Calculated properties

monoclinic PtCoNi₂Ge₂Si₂ (space group No. 6), -0.5% biaxial strain in the (010) plane by r²SCAN → DOS within ~0.2 eV of E_F 0.276 states/eV per atom
orthorhombic In₂B₂N₃P (space group No. 25), on the lattice of Ga2B2N3P by rev-vdW-DF2 → DOS within ~0.2 eV of E_F 0.264 states/eV per atom
W3Ni2 (space group Immm), on the lattice of Fe3Ni2 by WC → DOS within ~0.2 eV of E_F 0.726 states/eV per atom
tetragonal LaPd₂Si₂ (space group No. 139) by r²SCAN → DOS within ~0.2 eV of E_F 0.475 states/eV per atom